Calculated properties

1. FeIr(BO<sub>3</sub>)<sub>2</sub> in R-3, #148, (10-14) surface, on: cation: r²SCAN+U adsorption energy of H2O on a metal or metalloid ion -1.91 eV, adsorption energy of NH3 on a metal or metalloid ion -2.62 eV, adsorption energy of H2O on a metal or metalloid ion less that of NH3 0.71 eV
2. CuSc<sub>2</sub>Ti<sub>5</sub>O<sub>14</sub> in P-1, #2, (0 1 -2) surface, on: cation: r²SCAN+U (remark: with the H2O split) adsorption energy of H2O on a metal or metalloid ion -1.71 eV, adsorption energy of CO on a metal or metalloid ion less that of H2O 1.12 eV
3. aeschynite-type YCrWO<sub>6</sub>, (3 1 0) surface, on: cation: r2SCAN meta-GGA adsorption energy of H2O on a metal or metalloid ion -1.48 eV, adsorption energy of NH3 on a metal or metalloid ion -1.60 eV, adsorption energy of H2O on a metal or metalloid ion less that of NH3 0.12 eV
4. Pb<sub>3</sub>O<sub>5</sub> in Cmce, #64, (0 1 0) surface: r2SCAN meta-GGA (remark: with the H2O split) adsorption energy of H2O on a metal or metalloid ion -1.17 eV, adsorption energy of CO on a metal or metalloid ion less that of H2O 0.96 eV
5. NiPtO<sub>3</sub> in R-3, #148, (01-12) surface, on: cation, u: Ni 6: r²SCAN+U with 6 eV on Ni (remark: with the H2O split) adsorption energy of H2O on a metal or metalloid ion -1.88 eV
6. AlIrV2O8 in C2/m, (112) surface, on: cation: r²SCAN+U adsorption energy of H2O on a metal or metalloid ion -1.46 eV, adsorption energy of NH3 on a metal or metalloid ion -2.41 eV, adsorption energy of H2O on a metal or metalloid ion less that of NH3 0.95 eV
7. Ca<sub>2</sub>Mo<sub>3</sub>O<sub>8</sub> in P-1, #2, (0 0 1) surface: r²SCAN+U adsorption energy of H2O on a metal or metalloid ion -1.12 eV, adsorption energy of CO on a metal or metalloid ion -0.36 eV, adsorption energy of CO on a metal or metalloid ion less that of H2O 0.76 eV
8. Ir2Mo3O12 in P213, (111) surface, on: cation: r²SCAN+U adsorption energy of H2O on a metal or metalloid ion -1.83 eV, adsorption energy of NH3 on a metal or metalloid ion -2.51 eV, adsorption energy of H2O on a metal or metalloid ion less that of NH3 0.68 eV
9. MoSi2O6 in C2/c, (110) surface: r²SCAN+U adsorption energy of H2O on a metal or metalloid ion -1.36 eV, adsorption energy of NH3 on a metal or metalloid ion -1.37 eV, adsorption energy of H2O on a metal or metalloid ion less that of NH3 0.01 eV
10. CoGaO3 in C2/m, (100) surface, on: cation: r2SCAN meta-GGA adsorption energy of H2O on a metal or metalloid ion -1.08 eV, adsorption energy of NH3 on a metal or metalloid ion -1.50 eV, adsorption energy of H2O on a metal or metalloid ion less that of NH3 0.41 eV
11. PrGeBO<sub>5</sub> in P3<sub>1</sub>, #144, (21-30) surface: r2SCAN meta-GGA adsorption energy of H2O on a metal or metalloid ion -2.11 eV, adsorption energy of NH3 on a metal or metalloid ion -1.60 eV, adsorption energy of H2O on a metal or metalloid ion less that of NH3 -0.50 eV
12. GaVO<sub>4</sub> in I-4, #82, (1 0 0) surface, on: cation, u: V 4: r²SCAN+U with 4 eV on V (remark: with the H2O split) adsorption energy of H2O on a metal or metalloid ion -1.32 eV, adsorption energy of H2O on a metal or metalloid ion less that of NH3 0.52 eV
13. NiCr<sub>2</sub>O<sub>7</sub> in R-3, #148, (0 1 -1) surface: r²SCAN+U adsorption energy of H2O on a metal or metalloid ion -1.18 eV, adsorption energy of NH3 on a metal or metalloid ion -1.54 eV, adsorption energy of H2O on a metal or metalloid ion less that of NH3 0.36 eV
14. CuMnTeO6 in C2, (001) surface, on: cation: r²SCAN+U adsorption energy of H2O on a metal or metalloid ion -1.09 eV, adsorption energy of NH3 on a metal or metalloid ion -1.56 eV, adsorption energy of H2O on a metal or metalloid ion less that of NH3 0.47 eV
15. CuNiVO<sub>4</sub> in Cmcm, #63, (0 1 0) surface, on: cation: r²SCAN+U adsorption energy of H2O on a metal or metalloid ion -1.05 eV, adsorption energy of CO on a metal or metalloid ion less that of H2O 0.09 eV
16. Li<sub>2</sub>GaTi<sub>2</sub>IrO<sub>8</sub> in P2<sub>1</sub>2<sub>1</sub>2<sub>1</sub>, #19, (0 1 0) surface, on: cation: r²SCAN+U adsorption energy of H2O on a metal or metalloid ion -1.32 eV, adsorption energy of NH3 on a metal or metalloid ion -1.91 eV, adsorption energy of H2O on a metal or metalloid ion less that of NH3 0.59 eV
17. Li<sub>2</sub>NiCoO<sub>4</sub> in P-1, #2, (1 -1 1) surface, on: cation: r²SCAN+U (remark: with the H2O split) adsorption energy of H2O on a metal or metalloid ion -0.65 eV, adsorption energy of CO on a metal or metalloid ion less that of H2O -0.05 eV
18. HgMn4In2Te4O24 in P-1, (001) surface, on: cation: r²SCAN+U adsorption energy of H2O on a metal or metalloid ion -1.24 eV, adsorption energy of NH3 on a metal or metalloid ion -1.91 eV, adsorption energy of H2O on a metal or metalloid ion less that of NH3 0.67 eV
19. RhVO4 in P21, (001) surface: r²SCAN+U adsorption energy of H2O on a metal or metalloid ion -1.77 eV, adsorption energy of NH3 on a metal or metalloid ion -2.35 eV, adsorption energy of H2O on a metal or metalloid ion less that of NH3 0.58 eV
20. Ti<sub>8</sub>Nb<sub>3</sub>SbO<sub>26</sub> in P1, #1, (0 1 0) surface: r2SCAN meta-GGA (remark: with the H2O split) adsorption energy of H2O on a metal or metalloid ion -1.82 eV, adsorption energy of H2O on a metal or metalloid ion less that of NH3 0.14 eV
21. SrMoO<sub>3</sub> in C2/m, #12, (0 2 1) surface: r²SCAN+U (remark: with the H2O split) adsorption energy of H2O on a metal or metalloid ion -1.62 eV, adsorption energy of H2O on a metal or metalloid ion less that of NH3 -0.33 eV
22. MnGeO<sub>4</sub> in Cmmm, #65, (1 0 0) surface, on: cation: r2SCAN meta-GGA (remark: with the H2O split) adsorption energy of H2O on a metal or metalloid ion -1.47 eV, adsorption energy of H2O on a metal or metalloid ion less that of NH3 0.31 eV
23. HgCr2O7 in P21, (001) surface, on: cation: r²SCAN+U adsorption energy of H2O on a metal or metalloid ion -0.59 eV, adsorption energy of NH3 on a metal or metalloid ion -0.95 eV, adsorption energy of H2O on a metal or metalloid ion less that of NH3 0.36 eV
24. HfZrO4 in P-1, (1-11) surface: r2SCAN meta-GGA (remark: with the H2O split) adsorption energy of H2O on a metal or metalloid ion -1.43 eV, adsorption energy of H2O on a metal or metalloid ion less that of NH3 -0.24 eV
25. HfTiO<sub>4</sub> in C2/c, #15, (0 0 1) surface, on: cation: r2SCAN meta-GGA adsorption energy of H2O on a metal or metalloid ion -0.85 eV, adsorption energy of NH3 on a metal or metalloid ion -1.12 eV, adsorption energy of H2O on a metal or metalloid ion less that of NH3 0.28 eV
26. Cu<sub>3</sub>VO<sub>4</sub> in Pnma, #62, (1 0 0) surface: r²SCAN+U adsorption energy of H2O on a metal or metalloid ion -0.52 eV, adsorption energy of NH3 on a metal or metalloid ion -0.84 eV, adsorption energy of H2O on a metal or metalloid ion less that of NH3 0.32 eV
27. PbV<sub>2</sub>O<sub>7</sub> in Pa-3, #205, (1 0 0) surface, on: cation: r²SCAN+U adsorption energy of H2O on a metal or metalloid ion -1.13 eV, adsorption energy of NH3 on a metal or metalloid ion -1.57 eV, adsorption energy of H2O on a metal or metalloid ion less that of NH3 0.44 eV
28. CoTiTaO<sub>6</sub> in Cmm2, #35, (1 0 0) surface, on: cation: r²SCAN+U adsorption energy of H2O on a metal or metalloid ion -0.97 eV, adsorption energy of NH3 on a metal or metalloid ion -1.52 eV, adsorption energy of H2O on a metal or metalloid ion less that of NH3 0.55 eV
29. CuVMoO<sub>5</sub>(TeO<sub>3</sub>) in P2<sub>1</sub>/c, #14, (1 0 -2) surface, on: cation: r2SCAN meta-GGA adsorption energy of H2O on a metal or metalloid ion -0.78 eV, adsorption energy of NH3 on a metal or metalloid ion -1.26 eV, adsorption energy of H2O on a metal or metalloid ion less that of NH3 0.48 eV
30. TiO<sub>2</sub>-II, (1 1 1) surface, on: cation: r²SCAN+U (remark: with the H2O split) adsorption energy of H2O on a metal or metalloid ion -1.53 eV, adsorption energy of H2O on a metal or metalloid ion less that of NH3 -0.11 eV
31. CuAlSi2O6 in C2/c, (110) surface, on: cation: r2SCAN meta-GGA adsorption energy of H2O on a metal or metalloid ion -0.75 eV, adsorption energy of NH3 on a metal or metalloid ion -0.95 eV, adsorption energy of H2O on a metal or metalloid ion less that of NH3 0.20 eV
32. NiMn<sub>7</sub>O<sub>16</sub> in P2/m, #10, (2 0 1) surface, on: cation: r2SCAN meta-GGA (remark: with the H2O split) adsorption energy of H2O on a metal or metalloid ion -1.65 eV, adsorption energy of H2O on a metal or metalloid ion less that of NH3 0.32 eV